Computed values

We ran PBEsol on HSE06 geometries on Cl on O's site next to Mg on Zr's site in monoclinic ZrO2 (P21/c) (charge -2, spin 1/2, on the O site with 3 Zr at a mean 2.09 Å, about C1 symmetry, nucleus: Cl with 1 Mg at 2.35 Å and 2 Zr at 2.48 to 2.53 Å, part of the defect, 2.48 Å from the atom with the most spin) (remark: the isotropic part lacks core polarization; in a test radical the isotropic part was over 25% off the all-electron value) and found that its ³⁵Cl isotropic HFCC is -1.16 MHz and its b(³⁵Cl) (with A∥ = a + 2b) is 0.63 MHz.